Computed values

r²SCAN predicts that substitutional osmium on the magnesium site (Os_{Mg}) in magnesium oxide (MgO) (N↑ − N↓ equivalent to 0 μB at q = 0 and 1 μB at q = -1) (remark: from an extrapolated curve; such values missed their lab check) has a relaxation energy (charge -1, from the geometry of charge 0) of 1.55 eV and a Huang Rhys factor (charge -1, from the geometry of charge 0) of 27.
HISS gives a fluorine interstitial defect (F_{i}) in quartz (silica) (P3_221) (N↑ − N↓ equivalent to 1 μB at q = 0 and 0 μB at q = -1) (remark: such values missed their lab check) a relaxation energy (charge 0, from the geometry of charge -1) of 1.75 eV, a Huang Rhys factor (charge 0, from the geometry of charge -1) of 65, an effective phonon energy (charge 0, along the 0/-1 configuration coordinate) of 23 meV, a relaxation energy (charge -1, from the geometry of charge 0) of 2.59 eV, a Huang Rhys factor (charge -1, from the geometry of charge 0) of 60 and an effective phonon energy (charge -1, along the 0/-1 configuration coordinate) of 40 meV.
HSE gives an iron interstitial defect (Fe_{i}) in gallium arsenide (GaAs) (spin state with total moment 4 μB for defect charge +2 and 3 μB for defect charge +1, metastable form of the defect at charge +2) (remark: such values missed their lab check) a relaxation energy (charge +2, from the geometry of charge +1) of 0.12 eV, a Huang Rhys factor (charge +2, from the geometry of charge +1) of 7.2, an effective phonon energy (charge +2, along the +2/+1 configuration coordinate) of 16 meV, a relaxation energy (charge +1, from the geometry of charge +2) of 0.13 eV, a Huang Rhys factor (charge +1, from the geometry of charge +2) of 7.3 and an effective phonon energy (charge +1, along the +2/+1 configuration coordinate) of 16 meV.
DD-r2SCAN predicts that a nickel interstitial defect (Ni_{i}) in α-alumina (R-3c) (N↑ − N↓ equivalent to 0 μB at q = 0 and 1 μB at q = -1) (remark: one charge is never the lowest (negative U); such values missed their lab check) has a relaxation energy (charge 0, from the geometry of charge -1) of 1.99 eV, a Huang Rhys factor (charge 0, from the geometry of charge -1) of 55, an effective phonon energy (charge 0, along the 0/-1 configuration coordinate) of 31 meV, an effective phonon energy (charge -1, along the 0/-1 configuration coordinate) of 34 meV and an emission width at 0 K (hole capture at charge -1) of 0.68 eV.
r²SCAN predicts that the sulfur-carbon pair (S_{C}–C_{i}) in 4H-silicon carbide (hexagonal C site, spin moment 1 μB in charge state +1 and 0 μB in charge state 0, metastable in charge state +1) (remark: it has rearranged away from the named sites; such values missed their lab check) has a relaxation energy (charge +1, from the geometry of charge 0) of 0.36 eV, a Huang Rhys factor (charge +1, from the geometry of charge 0) of 7.0, an effective phonon energy (charge +1, along the +1/0 configuration coordinate) of 43 meV, a relaxation energy (charge 0, from the geometry of charge +1) of 0.42 eV, a Huang Rhys factor (charge 0, from the geometry of charge +1) of 7.6 and an effective phonon energy (charge 0, along the +1/0 configuration coordinate) of 48 meV.
DD-r2SCAN gives the aluminum-hydrogen pair (Al_{Si}–H_{i}) in β-silicon nitride (spin state with total moment 0 μB for defect charge 0 and 1 μB for defect charge -1, metastable form of the defect at charge -1) (remark: one charge is never the lowest (negative U); such values missed their lab check) a relaxation energy (charge 0, from the geometry of charge -1) of 1.98 eV, a Huang Rhys factor (charge 0, from the geometry of charge -1) of 32, an effective phonon energy (charge 0, along the 0/-1 configuration coordinate) of 59 meV, an effective phonon energy (charge -1, along the 0/-1 configuration coordinate) of 54 meV and an emission width at 0 K (hole capture at charge -1) of 0.89 eV.
DD-r2SCAN gives the arsenic–vacancy pair (As_{Ge}–V_{Ge}) in germanium (Ge) (N↑ − N↓ equivalent to 1 μB at q = 0 and 0 μB at q = -1) (remark: the spin is unsure; depends on the cell's size; such values missed their lab check) a relaxation energy (charge 0, from the geometry of charge -1) of 0.05 eV, a Huang Rhys factor (charge 0, from the geometry of charge -1) of 5.1, an effective phonon energy (charge 0, along the 0/-1 configuration coordinate) of 11 meV, a relaxation energy (charge -1, from the geometry of charge 0) of 0.09 eV, a Huang Rhys factor (charge -1, from the geometry of charge 0) of 7.1 and an effective phonon energy (charge -1, along the 0/-1 configuration coordinate) of 12 meV.
r²SCAN gives the iron-germanium pair (Fe_{Ga}–Ge_{Ga}) in gallium nitride (GaN) (N↑ − N↓ equivalent to 5 μB at q = +1 and 4 μB at q = 0) (remark: such values missed their lab check) a relaxation energy (charge +1, from the geometry of charge 0) of 0.46 eV, a Huang Rhys factor (charge +1, from the geometry of charge 0) of 7.0, an effective phonon energy (charge +1, along the +1/0 configuration coordinate) of 59 meV, a relaxation energy (charge 0, from the geometry of charge +1) of 0.44 eV, a Huang Rhys factor (charge 0, from the geometry of charge +1) of 6.9 and an effective phonon energy (charge 0, along the +1/0 configuration coordinate) of 56 meV.
r²SCAN predicts that the carbon-sodium pair (C_{Si}–Na_{i}) in silicon (Si) (N↑ − N↓ equivalent to 1 μB at q = 0 and 0 μB at q = -1) (remark: one charge is never the lowest (negative U); the pair isn't bound at some charges; such values missed their lab check) has a relaxation energy (charge 0, from the geometry of charge -1) of 0.17 eV, a Huang Rhys factor (charge 0, from the geometry of charge -1) of 13, an effective phonon energy (charge 0, along the 0/-1 configuration coordinate) of 13 meV, a relaxation energy (charge -1, from the geometry of charge 0) of 0.17 eV, a Huang Rhys factor (charge -1, from the geometry of charge 0) of 12 and an effective phonon energy (charge -1, along the 0/-1 configuration coordinate) of 14 meV.
DD-r2SCAN gives the indium-hydrogen pair (In_{Hf}–H_{i}) in baddeleyite-type hafnium oxide (N↑ − N↓ equivalent to 0 μB at q = 0 and 1 μB at q = -1) (remark: one charge is never the lowest (negative U); from an extrapolated curve; such values missed their lab check) a relaxation energy (charge -1, from the geometry of charge 0) of 1.03 eV and a Huang Rhys factor (charge -1, from the geometry of charge 0) of 28.
HSE gives substitutional carbon on the oxygen site (C_{O}) in ordered Hf0.5Zr0.5O2 (Pc) (1Hf+2Zr-coordinated O site (mean 2.11 Å), net spin polarization 0 μB in the 0 charge state and 1 μB in the -1 charge state, -1 state taken in its metastable configuration) (remark: one charge is never the lowest (negative U); a lower electronic state was found; such values missed their lab check) a relaxation energy (charge 0, from the geometry of charge -1) of 1.51 eV.
r²SCAN predicts that a native phosphorus interstitial (P_{i}) in indium phosphide (InP) (N↑ − N↓ equivalent to 0 μB at q = +1 and 1 μB at q = 0) (remark: a lower electronic state was found; from an extrapolated curve; such values missed their lab check) has a relaxation energy (charge 0, from the geometry of charge +1) of 0.96 eV.
DD-r2SCAN predicts that the hafnium-vacancy pair (Hf_{Ga}–V_{Ga}) in β-gallium oxide (C2/m) (first Ga site 4-coordinate by O, mean 1.84 Å, second Ga site 4-coordinate by O, mean 1.84 Å, spin-only moments 1 μB (charge -1) and 0 μB (charge -2), charge -1 in a higher-lying local minimum) (remark: it has rearranged away from the named sites; one charge is never the lowest (negative U); such values missed their lab check) has a relaxation energy (charge -1, from the geometry of charge -2) of 1.35 eV, a Huang Rhys factor (charge -1, from the geometry of charge -2) of 34, an effective phonon energy (charge -1, along the -1/-2 configuration coordinate) of 34 meV, a relaxation energy (charge -2, from the geometry of charge -1) of 1.46 eV, a Huang Rhys factor (charge -2, from the geometry of charge -1) of 34 and an effective phonon energy (charge -2, along the -1/-2 configuration coordinate) of 38 meV.
r²SCAN gives Ta on Zr's site in monoclinic ZrO2 (P21/c) (net spin 0 μB at charge +1 and 1 μB at charge 0) (remark: from an extrapolated curve; such values missed their lab check) a relaxation energy (charge 0, from the geometry of charge +1) of 0.54 eV and a Huang Rhys factor (charge 0, from the geometry of charge +1) of 9.4.
DD-r2SCAN predicts that the gallium-zinc pair (Ga_{Zn}–Zn_{Ga}) in IGZO (InGaZnO4) (P2/m) (cation-ordered structure, total magnetic moment 1 μB for q = +1 and 0 μB for q = 0, metastable configuration at q = 0) (remark: such values missed their lab check) has a relaxation energy (charge +1, from the geometry of charge 0) of 0.84 eV, a Huang Rhys factor (charge +1, from the geometry of charge 0) of 26, an effective phonon energy (charge +1, along the +1/0 configuration coordinate) of 26 meV, a relaxation energy (charge 0, from the geometry of charge +1) of 1.23 eV, a Huang Rhys factor (charge 0, from the geometry of charge +1) of 35 and an effective phonon energy (charge 0, along the +1/0 configuration coordinate) of 31 meV.
DD-r2SCAN predicts that substitutional carbon on the oxygen site (C_{O}) in zinc oxide (ZnO) (N↑ − N↓ equivalent to 3 μB at q = +1 and 2 μB at q = 0) (remark: one charge is never the lowest (negative U); such values missed their lab check) has a relaxation energy (charge +1, from the geometry of charge 0) of 0.84 eV, a Huang Rhys factor (charge +1, from the geometry of charge 0) of 33, an effective phonon energy (charge +1, along the +1/0 configuration coordinate) of 21 meV, a relaxation energy (charge 0, from the geometry of charge +1) of 0.94 eV, a Huang Rhys factor (charge 0, from the geometry of charge +1) of 33 and an effective phonon energy (charge 0, along the +1/0 configuration coordinate) of 24 meV.
DD-r2SCAN gives a substitutional platinum dopant (Pt_{C}) in diamond (carbon) (N↑ − N↓ equivalent to 0 μB at q = +2 and 1 μB at q = +1) (remark: such values missed their lab check) a relaxation energy (charge +2, from the geometry of charge +1) of 0.29 eV, a Huang Rhys factor (charge +2, from the geometry of charge +1) of 9.1, an effective phonon energy (charge +2, along the +2/+1 configuration coordinate) of 31 meV, a relaxation energy (charge +1, from the geometry of charge +2) of 0.28 eV, a Huang Rhys factor (charge +1, from the geometry of charge +2) of 9.1 and an effective phonon energy (charge +1, along the +2/+1 configuration coordinate) of 30 meV.
HISS predicts that substitutional antimony on the yttrium site (Sb_{Y}) in C-type yttrium oxide (Y site in a shell of 6 O, mean radius 2.28 Å, charge states -3 and -4 with net moments of 1 μB and 0 μB respectively) (remark: it has rearranged away from the named sites; one charge is never the lowest (negative U); the same atoms are lower as another defect; such values missed their lab check) has a relaxation energy (charge -3, from the geometry of charge -4) of 1.05 eV, a Huang Rhys factor (charge -3, from the geometry of charge -4) of 34, an effective phonon energy (charge -3, along the -3/-4 configuration coordinate) of 25 meV, a relaxation energy (charge -4, from the geometry of charge -3) of 1.11 eV, a Huang Rhys factor (charge -4, from the geometry of charge -3) of 33 and an effective phonon energy (charge -4, along the -3/-4 configuration coordinate) of 28 meV.
HSE gives substitutional phosphorus on the aluminum site (P_{Al}) in aluminum nitride (AlN) (N↑ − N↓ equivalent to 0 μB at q = +2 and 1 μB at q = +1) (remark: one charge is never the lowest (negative U); from an extrapolated curve; such values missed their lab check) a relaxation energy (charge +1, from the geometry of charge +2) of 1.53 eV and a Huang Rhys factor (charge +1, from the geometry of charge +2) of 25.
r²SCAN gives As on Ga's site in zinc-blende GaP (F-43m) (net spin 1 μB at charge +1 and 0 μB at charge 0) (remark: such values missed their lab check) a relaxation energy (charge +1, from the geometry of charge 0) of 0.16 eV, a Huang Rhys factor (charge +1, from the geometry of charge 0) of 5.6, an effective phonon energy (charge +1, along the +1/0 configuration coordinate) of 27 meV, a relaxation energy (charge 0, from the geometry of charge +1) of 0.17 eV, a Huang Rhys factor (charge 0, from the geometry of charge +1) of 5.7 and an effective phonon energy (charge 0, along the +1/0 configuration coordinate) of 27 meV.
r²SCAN gives Fe on Ti's site in rutile TiO2 (P42/mnm) (net spin 3 μB at charge +1 and 4 μB at charge 0) (remark: one charge is never the lowest (negative U); the spin is unsure; depends on the cell's size; from an extrapolated curve; such values missed their lab check) a relaxation energy (charge +1, from the geometry of charge 0) of 0.84 eV and a Huang Rhys factor (charge +1, from the geometry of charge 0) of 21.
r²SCAN gives Hf on La's site in hexagonal La2O3 (P-3m1) (net spin 1 μB at charge 0 and 0 μB at charge -1, in a metastable form at charge 0) (remark: one charge is never the lowest (negative U); such values missed their lab check) a relaxation energy (charge 0, from the geometry of charge -1) of 0.68 eV, a Huang Rhys factor (charge 0, from the geometry of charge -1) of 20, an effective phonon energy (charge 0, along the 0/-1 configuration coordinate) of 24 meV and an effective phonon energy (charge -1, along the 0/-1 configuration coordinate) of 22 meV.
r²SCAN predicts that substitutional sulfur on the oxygen site (S_{O}) in rutile tin dioxide (P4_2/mnm) (spin state with total moment 0 μB for defect charge +6 and 1 μB for defect charge +5, metastable form of the defect at charge +5) (remark: it has rearranged away from the named sites; one charge is never the lowest (negative U); the same atoms are lower as another defect; an unsure charge correction; from an extrapolated curve; such values missed their lab check) has a relaxation energy (charge +5, from the geometry of charge +6) of 1.74 eV and a Huang Rhys factor (charge +5, from the geometry of charge +6) of 67.
HSE gives substitutional nitrogen on the oxygen site (N_{O}) in rutile germanium dioxide (P4_2/mnm) (N↑ − N↓ equivalent to 0 μB at q = +3 and 1 μB at q = +2) (remark: it has rearranged away from the named sites; one charge is never the lowest (negative U); the same atoms are lower as another defect; a lower electronic state was found; such values missed their lab check) a relaxation energy (charge +3, from the geometry of charge +2) of 1.99 eV.